Calculated properties

* Ga2MgSe3Te [P1, triclinic], -0.75% uniaxial deformation along [010]: PBEsol volume 26.5 A^3/atom
* TlZnCsF4 [I4mm, tetragonal]: r2SCAN+SOC volume 18.2 A^3/atom
* Ti3TaSi4 [Pm, monoclinic]: rMS-RPBEl volume 14.9 A^3/atom
* La6Sb3Se2S [C2/m, monoclinic], -1.5% uniaxial deformation along [010]: HSE06 volume 30.8 A^3/atom
* GaBNP [Pmc21], -3.6% uniaxial strain along [100]: PBEsol volume 11.4 A^3/atom
* In3GaN2As2 [Cmm2]: r2SCAN volume 20.0 A^3/atom
* GaPt5 [P-62m, hexagonal]: PET-OMat-S (machine-learned potential) volume 15.6 A^3/atom
* RuRh2In [Fm-3m]: r2SCAN volume 15.8 A^3/atom
* Sn4PbS2Se3 [Imm2]: PET-OMat-S (machine-learned potential) volume 27.3 A^3/atom
* MoBa3O6 [C2/m, monoclinic], under biaxial strain of -1% in the (010) plane: PET-MAD-S 1.6 (machine-learned potential) volume 16.7 A^3/atom
* Cs2IF [P4/mmm]: r2SCAN volume 48.1 A^3/atom
* InAuAg2 [P4/mmm, tetragonal]: HISS volume 18.4 A^3/atom
* RhTa5 [P4/mmm, tetragonal]: LDA volume 16.5 A^3/atom
* NbZrGe2Sb2 [P4mm, tetragonal]: optB86b-vdW volume 20.2 A^3/atom
* ZnSmMg [P-62m, hexagonal]: PET-OMat-S (machine-learned potential) volume 23.7 A^3/atom
* InIr3V2 [P4/mmm, tetragonal]: mBEEF volume 14.3 A^3/atom
* SnAlBaH [P3m1, trigonal]: LDA volume 22.8 A^3/atom
* WMoTa2N4 [Amm2, orthorhombic]: rMS-RPBEl volume 10.5 A^3/atom
* Au2YAs2 [P-3m1, trigonal]: optB88-vdW volume 22.1 A^3/atom
* PtPd2MnO6 [Cmmm, orthorhombic], under biaxial strain of -0.75% in the (001) plane: r2SCAN volume 11.2 A^3/atom
* VTi2Si3 [Amm2, orthorhombic], under an applied pressure of 4 GPa: PBEsol volume 13.3 A^3/atom
* Sc2HfGa5 [I4mm]: LDA volume 17.0 A^3/atom
* SnGaInCdAs4 [I-4, tetragonal]: PBEsol volume 26.6 A^3/atom
* ordered Hf0.75Zr0.25B [Cm, monoclinic]: MACE-MPA-0 (machine-learned potential) volume 12.9 A^3/atom
* MnNi4Ge3 [Im-3m, cubic]: PBEsol (remark: not the ground state) volume 12.0 A^3/atom
* PtFrH2 [Cmcm, orthorhombic]: PET-MAD-S 1.6 (machine-learned potential) volume 24.4 A^3/atom
* Pb2PtCaO6 [Cmmm, orthorhombic], under an applied pressure of 5 GPa: r2SCAN+SOC volume 13.6 A^3/atom
* V2BaF6 [P-31m, trigonal]: r2SCAN+D3(BJ)-ATM (remark: not the ground state) volume 16.1 A^3/atom
* HgMgAg2F6 [R-3, rhombohedral]: SCAN+rVV10 volume 13.2 A^3/atom
* CdTlNaS2 [C2/m, monoclinic]: r2SCAN volume 26.1 A^3/atom
* AgCu5 [P4/mmm]: MACE-MPA-0 (machine-learned potential) volume 13.1 A^3/atom
* Ga3Al2AsP4 [Imm2]: LDA volume 20.6 A^3/atom